First-principles data

## Rb2TeCl4Br2 (No. 139)
PBEsol results
electron effective mass m*: 0.47 m_0